Computed values

Q: What does PBEsol on HSE06 geometries give for V_N in AlN (charge -2, spin 1/2, about Cs symmetry, nucleus: Al with 4 N at 1.86 to 1.90 Å, 5.24 Å from the atom with the most spin, mean of 2 alike) (remark: the isotropic part lacks core polarization)?
A: The isotropic component of the aluminum-27 hyperfine interaction is 33.0 MHz and the b(²⁷Al) = (A∥ − A_iso)/2 is 1.76 MHz.

Task: estimate the DD-PBE0 on HSE06 geometries result for C on Al's site next to a vacancy of Al in alpha-Al2O3 in R-3c (charge +3, spin 5/2, about C1 symmetry, nucleus: Al with 6 O at 1.83 to 2.00 Å, 1.98 Å from the atom with the most spin) (remark: the isotropic part lacks core polarization).
Answer: isotropic component of the aluminum-27 hyperfine interaction -8.07 MHz and b(²⁷Al) = (A∥ − A_iso)/2 0.09 MHz